DFT results

compound & space group & system & method & remark & result & experimental value \\
\hline
rutile CoF$_{2}$ & - & (001) plane strained biaxially by -2.4% & r2SCAN meta-GGA & - & lattice constant a 4.546 Å; lattice constant c 3.257 Å; density 4.781 g/cm³; mean distance to the nearest neighbour 1.964 Å; shortest distance from Co to its first shell of neighbours 1.964 Å; longest distance from Co to its first shell of neighbours 2.053 Å & unstrained CoF2 (P42/mnm): density = 4.5 g/cm³; unstrained CoF2 (rutile, P42/mnm): a = 4.695, c = 3.177 Å \\
ordered Sn$_{0.125}$Ge$_{0.125}$Si$_{0.75}$ & P$\bar{4}$2m & at p = 2 GPa & GFN1-xTB (tight binding) & - & lowest optical phonon at the zone centre (negative if imaginary) 53.06 cm⁻¹ & - \\
ordered Sn$_{0.375}$Si$_{0.125}$Ge$_{0.5}$ & P$\bar{4}$3m & (001) plane strained biaxially by +1.2% & DFT (PBEsol) & - & volume 26.9 Å³/atom & - \\
Cu2ZrN2 & P-3m1 & - & PET-OMAD-S (machine-learned potential) & without LO-TO splitting & top optical phonon 478 cm-1 & - \\